When substitutional Cl at the O site in a-InGaZnO with In:Ga:Zn = 10:1:1 (on a threefold-coordinated O site with Ga (1.86, 1.87 Å) and Zn (1.97 Å) neighbors in the pristine host) is calculated with r²SCAN (remark: a learned potential made the glass; not checked against measurements; one site in one model), the energy change on filling the oxygen vacancy from ½Cl₂ (charge +2 before and +1 after, Fermi level at the conduction band edge, negative if favourable) is -1.14 eV.
When lanthanum interstitial migration in Ta₅N₆ (P6₃/mcm) is calculated with r²SCAN, the defect relaxation volume in the saddle-point configuration is 32.7 Å³, the minimum La-N distance at the transition state is 2.22 Å and the minimum La-Ta distance at the transition state is 2.70 Å.
We ran HSE06 on r2SCAN geometries on an In atom (neighbours O at 2.05, 2.15, 2.21, 2.25 and 2.32 Å; H at 1.94 Å; nearest metal In at 3.01 Å; 1.94 Å from the defect) at an O vacancy holding one H (charge +1; as H on metal; the missing O was bonded to 4 In; nearest metals In at 2.2 Å, In at 2.4 Å, In at 2.6 Å, In at 2.7 Å and Ga at 2.9 Å) in amorphous indium-gallium oxide (3:1 In:Ga) (remark: such values missed their lab check, which had only other elements; a learned potential made the glass) and found that its ¹¹⁵In nuclear quadrupole coupling constant (C_Q) is -237 MHz and its quadrupole asymmetry parameter η is 0.48.
When Si–Ge oxidation by HO₂⁻(aq) in SiGe modeled as the Si(OH)₂F-GeH₃ cluster (3 more waters included explicitly, 1 mol dm⁻³ etchant, oxidation proceeds stepwise) is calculated with r2SCAN-D4/SMD//B3LYP-D4 (remark: this method missed its lab check), the Gibbs energy change ΔG for forming the prereaction complex from the separated reactants at 25 °C is -26.2 kJ/mol, the Gibbs energy of the addition intermediate at 25 °C measured from the isolated reactants is -30.1 kJ/mol, the Gibbs free energy change from the free reactants to the second transition state (Ge–O bond forms as the Si–Ge and O–O bonds break) at 25 °C is -35.0 kJ/mol and the Gibbs energy ΔG of the post-reactive complex relative to the reactants at infinite separation (25 °C) is -479.2 kJ/mol.
When a near-interface V_O–F complex for a-Al₂O₃ on SnO(001) (1.1 Å into the a-Al₂O₃ from interface 1) is calculated with HISS (remark: one site in one model; one charge is only metastable; includes a wider rearrangement of the stack; the same calculation in HSE06 missed its lab check), the E(+1/0) − E_V, with E_V of SnO is 2.01 eV, the E(+1/-1) − E_V, with E_V of SnO is 0.55 eV and the E(0/-1) − E_V, with E_V of SnO is -0.92 eV.
When the SiH₂Cl₂* → SiH₂Cl* + Cl* elementary reaction on Si-terminated PtSi ((011) facet, axes b < a < c) with an Si precoverage of 15.8 per nm² (surface cell area 1.58 nm²) is calculated with RPBE//rev-vdW-DF2 (remark: the search may have missed a lower arrangement of the layer; the reactant is unbound in this method, so this means little), the reaction barrier measured from the adsorbed reactant is 0.70 eV.
We ran PBEsol + transition-state theory with r2SCAN vibrations on the W vacancy in C11b-WSi₂(112) (Si termination) (most stable rearrangement of the surface atoms found with 1×1 periodicity) (remark: the same calculation in r2SCAN missed its lab check on pure metals' adatoms; its lowest form is Si vacancy plus W vacancy plus Si adatom; a lower path may exist; may depend on the cell's size; this form of the face wouldn't be stable in equilibrium; may not be converged with the cell's size) and found that its log10(δD_s / cm³ s⁻¹) at 100 °C along [111̄], stoichiometric crystal is -85.9, its log10(δD_s / cm³ s⁻¹) at 300 °C along [111̄], stoichiometric crystal is -58.5 and its log10(δD_s / cm³ s⁻¹) at 400 °C along [111̄], stoichiometric crystal is -51.0.
When the second transition state in the aqueous cleavage of the Si-H bond of Si(SiH3)2F-H (a cluster model of silicon) by water (helped by H3PO4) (3 further explicit waters, etchant at 1 mol/L, associative path; at this point: H transfer) is calculated with ωB97M-V/SMD//B3LYP-D4, the Wiberg bond index of the Si–H bond to the leaving group is 0.80, the q_IAO(central Si) is 0.76 e and the intrinsic atomic orbital (IAO) charge of the departing hydrogen is -0.26 e.
We ran r2SCAN ΔSCF on an In atom (neighbours O at 2.11, 2.14, 2.15, 2.27 and 2.35 Å; H at 1.93 Å; nearest metal In at 3.19 Å; 1.93 Å from the defect) at an O vacancy holding one H (charge +1; as H on metal; the missing O was bonded to 4 In; nearest metals In at 2.1 Å, In at 2.2 Å, In at 2.3 Å, In at 2.8 Å and In at 3.8 Å) in amorphous indium gallium zinc oxide with an atomic ratio of In:Ga:Zn = 4:1:1 (remark: not checked against measurements; a learned potential made the glass; without the cell's charged background, about 0.2 eV higher per unit of positive charge) and found that its indium 3d core-level binding energy minus its mean value in the film without defects is 0.19 eV.
We ran r²SCAN on a Zn atom (bonded to 4 O; 2.85 Å from the defect) at interstitial H (charge -1; as a hydroxyl; nearest metals In at 2.5 Å, In at 2.5 Å, Zn at 2.9 Å, In at 2.9 Å and Zn at 3.0 Å) in amorphous In-Ga-Zn oxide (In:Ga:Zn = 2:1:3) (remark: not checked against measurements; a learned potential made the glass; metals trap two of the electrons, and in HSE06 such forms are almost never as stable as charge +1; includes a lasting rearrangement of the glass; without the cell's charged background, about 0.2 eV higher per unit of positive charge; with the core hole its sign may differ) and found that its initial-state Zn 1s core-level shift (CLS) from the mean Zn binding energy in the defect-free film is 0.31 eV and its initial-state Zn 1s core-level binding energy shift relative to the same atom in the defect-free structure is 0.16 eV.
When the reaction HCl(g) → Cl* + H* (dissociative adsorption; Cl goes to the Al adatom and H to the N rest atom) at an adatom and the nearest rest atom (bare Al and bare N) on clean AlN(000-1)-2×2 with Al adatoms (1.00 nm² cell) is calculated with r2SCAN+rVV10 (remark: not checked against measurements), the E(product) − E(separated reactants) is -4.27 eV.
When the point defect Co(Nb) in ferroelectric LiNbO₃ (R3c) (optimal growth conditions for doping, Co at -1.87 eV and Nb at -7.72 eV on a chemical-potential scale where the pure elements are 0) is calculated with r2SCAN with HSE06 band edges (remark: not checked against measurements), the charge-state +6 formation energy (E_F at the VB maximum) is -3.07 eV, the charge-state +3 formation energy (E_F at the VB maximum) is -0.89 eV, the charge-state +2 formation energy (E_F at the VB maximum) is 0.65 eV, the charge-state +1 formation energy (E_F at the VB maximum) is 1.70 eV, the charge-state 0 formation energy (E_F at the VB maximum) is 3.30 eV and the charge-state -1 formation energy (E_F at the VB maximum) is 5.11 eV.